DFT results

An H atom (of a hydroxyl; nearest O at 0.979 and 1.76 Å; its O has Zn at 2.05 Å (which has 5 O), In at 2.21 Å (5 O), In at 2.50 Å (7 O)) at interstitial H (charge -1; as a hydroxyl; nearest metals Zn at 2.6 Å, In at 2.9 Å, In at 2.9 Å, Ga at 3.0 Å and In at 3.1 Å) in amorphous In-Ga-Zn oxide (In:Ga:Zn = 3:1:1) was studied in LAK on r2SCAN geometries (remark: such values missed their lab check, which had only other elements; a learned potential made the glass; it may ionize in a larger cell; metals trap two of the electrons, and in HSE06 such forms are almost never as stable as charge +1), where its ²H quadrupole coupling constant C_Q equals 0.247 MHz and its asymmetry parameter η of the electric field gradient tensor equals 0.02.
A top Ti atom (originally bonded to 4 O and 2 F) carrying 2 I (the surface has 2 F fewer) on fluorinated anatase TiO₂ (101) slab with 10.3 F atoms per square nanometre (lateral cell area of 1.16 nm²) was studied in r2SCAN+rVV10 (remark: a state may be metastable), where its q_Bader(Ti) equals 2.12 e, its total net charge on the ligands (Bader) equals -0.71 e, its displacement of the Ti atom toward the vacuum equals 0.16 Å, its bond length from the Ti atom to its nearest bonded surface atom equals 1.93 Å and its number of remaining Ti–surface bonds equals 4.
Interstitial Mo in rhombohedral LaAlO3 (R-3c) was studied in HSE06 (remark: a lower state may be missing; the guest may have taken a host atom's site; a further charge may be stable; this method missed its lab check), where its max. stable charge state q equals 6 e.
Within optB88-vdW on rev-vdW-DF2 geometries, an ordered monolayer of the amine C4H11N (R-NH2 → RNH2*, R = butyl) on bare AlN(10-10) (4.32 molecules per nm², 2 per cell) (remark: not checked against measurements; protons moved, so the layer isn't quite the equation's product) is found to have an average reaction energy per adsorbate (uncoated surface and gas as reference, negative = favourable) of -2.89 eV.
SiCl₃I/MoSi₂(110) (tetragonal phase, Mo/Si-terminated) was studied in RPBE//rev-vdW-DF2 (remark: the same calculation in rev-vdW-DF2 missed its lab check on binding energies), where its adsorption free energy in the harmonic approximation at 200 °C and 10 Pa equals 0.52 eV, its adsorption free energy in the harmonic approximation at 300 °C and 10 Pa equals 0.77 eV and its adsorption free energy in the harmonic approximation at 400 °C and 10 Pa equals 1.02 eV.
Within rev-vdW-DF2, SiI₃OC(CH₃)(CHC(CH₃)(O))* → SiI₂OC(CH₃)(CHC(CH₃)(O))* + I* on Co/Si-terminated CoSi₂(110) (remark: this method missed its lab check; the saddle has no imaginary mode on a rigid slab) is found to have a transition-state level on the energy profile, with the gas-phase reactant as zero of -1.96 eV.
a near-interface O vacancy with incorporated F in the Al₂O₃/Ge(001) stack (0.4 Å into the amorphous Al₂O₃ from interface 1, the upper (001) face of germanium against Al₂O₃) was studied in HSE06 (remark: one site in one model; includes a wider rearrangement of the stack; its depth differs with its charge; this method missed its lab check), where its ε(+1/-1) − E_VBM, Ge equals 0.41 eV.
NH₂O⁻-induced rupture of the Si–H bond of SiH₃-H in aqueous media (associative attack at 1 molar etchant, with 3 more water molecules included explicitly) was studied in B3LYP-D4/C-PCM (remark: this method missed its lab check), where its rise in G at 25 °C evaluated between the same two points as the ωB97M-V barrier equals 78.2 kJ/mol.
Within DD-RSH-CAM, substitutional zinc on the gallium site in ordered Ga₀.₅Al₀.₅Sb (P4̄m2) (alloy with ordered site occupancies) is found to have a shortest Zn–Sb bond length, q = -1 of 2.64 Å and an off-center distance of the Zn dopant, charge state -1 of 0.01 Å.
A Ga atom (bonded to 4 O; 3.95 Å from the defect) at an O vacancy (charge +2; the missing O was bonded to 1 Ga and 2 Zn; nearest metals Ga at 2.2 Å, Zn at 2.4 Å, Zn at 2.6 Å, Ga at 3.2 Å and Ga at 3.5 Å) in amorphous InGaZnO_x (In/Ga/Zn molar ratio 1/4/1) was studied in HSE06 on r2SCAN geometries (remark: such values missed their lab check; a learned potential made the glass; includes a lasting rearrangement of the glass), where its ⁷¹Ga QCC (C_Q) equals 19.5 MHz.
Within optB88-vdW//rev-vdW-DF2, the reaction NiCp(NO)* → Ni(NO)* + (Cp)* on Si-terminated NiSi2(111) precovered with 5.2 I per nm² (simulation cell of 1.15 nm² in the surface plane) (remark: the same calculation in rev-vdW-DF2 missed its lab check on clean surfaces' barriers) is found to have a transition-state level on the energy profile, with the gas-phase reactant as zero of -0.05 eV.
the gas-phase protolysis Sn(OH)3Cl + H2O → Sn(OH)4 + HCl was studied in ωB97M-V//ωB97X-D3(BJ) (remark: this method missed its lab check on activation energies; the saddle lies below the separated products), where its enthalpy of the singlet transition state relative to the separated reactants at 298 K equals 34.1 kJ/mol.
Lithium diffusing by the vacancy mechanism in PtAl₂ (Fm3̄m) (substituting for Al, as a complex with a vacant Al site) was studied in RPBE on r2SCAN geometries (remark: the same calculation in r2SCAN missed its lab check), where its extrinsic diffusion activation energy (fixed vacancy concentration) equals 0.85 eV.
O-vacancy defect near the interface between SiO₂ and Si(001) (0.0 Å into the Si from interface 1, total charge 0, reaction: Si-Si + NH3 → Si-NH2 + H-Si) was studied in r2SCAN+rVV10 (remark: one path at one site in one model; the bonds that change differ from those named; may include a change elsewhere in the stack; more than one step, with one saddle converged; not checked against measurements), where its forward activation energy equals 1.98 eV and its E_a,rev equals 1.38 eV.
A surface Hf atom (bonded to 5 O and N, and to F of the adsorbate; 1.2 Å below the adsorbate-free surface's top heavy atom; one of 2 alike) beside reacted MoF6 (split into F5Mo (on O) and F (on Hf)) on HfO₂(001) (monoclinic, aminated, 3.8 bridging NH₂ + 3.8 bridging OH per nm²) (adsorption density 0.95 nm⁻²) was studied in r2SCAN ΔSCF on r2SCAN+rVV10 geometries (remark: its lab check passed, but had no case like this; the surface is metastable, as it has a lower form; its calibration, in a metal, may not carry over; other products may be lower; less sure for a transition metal in a compound), where its Hf 4f7/2 BE (vs. E_vac of the adsorbate-free surface, one-point calibration to experiment) equals 20.66 eV.
an unsupported 6-cation-layer Hf₀.₅Zr₀.₅O₂ (001) slab cleaved from the monoclinic P21/c phase (Hf and Zr alternating by plane, 2×1 in-plane cell, bare surfaces, substitutional Be on Hf (1) and O vacancies (1) per 53 Å² cell, dopants in the subsurface cation layer at the face with the lower undoped vacuum level) was studied in LDA on r2SCAN+rVV10 geometries (remark: not checked against measurements), where its E_sol(Be) per Be, wurtzite BeO absorbed, monoclinic HfO₂ expelled equals 1.651 eV per Be and its doping-induced change in the work function difference between faces (initially higher vacuum-level face minus initially lower) equals -0.45 eV.
Scandium on a lattice site in C (Fd3̄m) (net magnetization 1 μB (q = 0), 0 μB (q = -1)) was studied in DD-r2SCAN, where its ε(0/−) − E_v equals 2.16 eV and its E_c − ε(0/−) equals 3.42 eV.
Within HSE06, an N vacancy decorated with 2 F atoms in the interfacial region of Si₂N₂O on Si(001) (0.2 Å deep in Si, measured from interface 1) (remark: one site in one model; not checked against measurements) is found to have a binding energy (positive if bound) relative to 2 separate atoms of interstitial F 3.3 Å into the amorphous Si2N2O (Fermi level at the CBM of Si) of 3.04 eV.
Within PBEsol, Hf₀.₇₅Zr₀.₂₅O₂ with the monoclinic P21/c structure, Ca acceptors on 6.25% of the cation sublattice, O-site vacancies (3.12%) providing charge compensation (zero external stress, random alloy modelled by one Hf₂₃Zr₇Ca₂O₆₂ SQS) (remark: not checked against measurements) is found to have an orientationally averaged ε_∞ of 4.89.
The band of the symmetric C-H stretch of CH3 bonded to N (one mode per cell) at the reacting site after the step O-H* + Hf(NMe2)4 → O-Hf(NMe2)3* + HNMe2 on hydroxylated MgO(111), with 13.1 bridging OH per nm² (lateral cell size 0.9 nm²) was studied in r2SCAN+rVV10 (remark: not checked against measurements; the product may have lower forms), where its absolute IR intensity A per cell (E-field perpendicular to the surface) equals 41 km/mol.
the reaction MoCp(CO)2(NO)* + O* → Mo(CO)2(NO)* + cyclo[CH(O)CHCHCHCH]* on Mo(110) precovered with 4.6 O per nm² (simulation cell of 1.75 nm² in the surface plane) was studied in harmonic transition-state theory on RPBE//rev-vdW-DF2 (remark: only an estimate, as no saddle converged; may be too fast, as any rise to the separated fragments isn't counted; further bonds break past the saddle), where its log10 k_fwd (s⁻¹ per site, unit coverages) at 200 °C equals -36.4, its log10 k_fwd (s⁻¹ per site, unit coverages) at 300 °C equals -27.6 and its log10 k_fwd (s⁻¹ per site, unit coverages) at 400 °C equals -21.4.
a ferroelectric Pca2_1 Hf₀.₅Zr₀.₅O₂(001) film sandwiched between Mo(110) electrodes under short-circuit conditions (8 cation planes thick, ordered alloy, bcc Mo strained to fit the film, abrupt single-domain model, polarization counted from cubic fluorite, with Ta in place of the metal of the electrode's first plane at its top interface, polarized away from the top interface, planes counted from the interface that the polarization points away from) was studied in r2SCAN+rVV10 (remark: not checked against measurements), where its out-of-plane polar offset Δz(cation–anion) at cation plane 2 equals 0.28 Å, its out-of-plane polar offset Δz(cation–anion) at cation plane 3 equals 0.29 Å, its out-of-plane polar offset Δz(cation–anion) at cation plane 4 equals 0.29 Å, its out-of-plane polar offset Δz(cation–anion) at cation plane 5 equals 0.30 Å, its out-of-plane polar offset Δz(cation–anion) at cation plane 6 equals 0.30 Å and its out-of-plane polar offset Δz(cation–anion) at cation plane 7 equals 0.29 Å.
A complex of substitutional hafnium on the gallium site and the gallium vacancy in beta-Ga₂O₃ (C2/m) (at Ga sites with 4 O neighbors (average 1.84 Å) and 4 O neighbors (average 1.84 Å), spin moment 1 μB in the -1 charge state and 0 μB in the -2 charge state, with the -2 charge state in a metastable structure) was studied in HSE06 (remark: it has rearranged away from the named sites; one charge is never the lowest (negative U)), where its ε(−/2−) − E_v equals 2.19 eV and its E_c − ε(−/2−) equals 2.02 eV.
Co (P63/mmc) (in shear on (10-10) along [0001], other stresses relaxed) was studied in PBEsol, where its separation of the neighboring cobalt atoms pulled apart most when sheared to 10.5% strain equals 2.653 Å, its separation of the neighboring cobalt atoms pulled apart most when sheared to 10.9% strain equals 2.671 Å, its separation of the neighboring cobalt atoms pulled apart most when sheared to 11.4% strain equals 2.690 Å, its separation of the neighboring cobalt atoms pulled apart most when sheared to 12.2% strain equals 2.731 Å and its separation of the neighboring cobalt atoms pulled apart most when sheared to 14% strain equals 2.814 Å.